HSE gives Ba4Mo2OS7 in C2/m (remark: doubtful: it includes the strain energy of another functional's geometry) an alloy formation enthalpy from the I4/mmm parent compounds Ba2MoO4 and Ba2MoS4 of -11.01 meV per atom.
PET-MAD-S 1.6 (machine-learned potential) predicts that a Se-for-Sb substitution (next to 4 In and 2 Sb) in Ga3In2Sb5 in F222 (1 in every 15 substituted) has a substitutional energy of -0.85 eV.
vdW-DF-cx gives Ge2MoSi4Ta2 in C2 (remark: doubtful: it includes the strain energy of another functional's geometry) a formation enthalpy of -0.37 eV atom⁻¹.
GGA-PBEsol gives an Au2CaMg(11-20) slab in R-3m (film 9.3 angstroms in thickness) a work function φ of 3.65 eV.
HISS gives neutral Mn on the Al site in AlGeMn4 in Pmc2_1 (supercell size: 24 atoms) a density of states within about 0.4 eV of the Fermi energy of 0.338 states/eV per atom, a spin polarization near EF of -33.61 %, a net magnetic moment of the simulation cell (spin only) of 65.69 μ_B and a maximum atom-resolved spin moment of 4.136 μ_B.
r2SCAN-L predicts that a neutral Ta vacancy (site 2 of 2) in TiAlTa2C4 in P2/m (32-atom cell) has a density of states within about 0.4 eV of the Fermi energy of 0.227 states/eV per atom.
r²SCAN gives the (11-20) surface of Pd2AuTe6 in P-31m (14.2 Å film) a surface energy of 0.26 J/m2.
PBEsol+SOC gives the (11-20) surface of FrKCl2 in R-3m (11.7 Å film) an EA of 1.52 eV.
GGA-PBEsol predicts that a neutral Ta vacancy (site 2 of 3) in TaMoC2 in P-6 (36-atom cell) has a density of states within about 0.4 eV of the Fermi energy of 0.390 states/eV per atom.
HSE predicts that a CdMg2Se4Zn(100) slab in I-42m (film 8.9 angstroms in thickness) has an IP of 6.51 eV.
DD-RSH-CAM gives a Te-for-P substitution (site 2 of 2) in As2Ga3P in P3m1 (25% Te doping) (remark: doubtful) a net magnetic moment of the simulation cell (spin only) of 0.000 μ_B and a maximum atom-resolved spin moment of 0.000 μ_B.
PET-OMat-S (machine-learned potential) predicts that ZrZn3 in P63/mmc has a mean atomic volume of 16.5 Å^3/atom.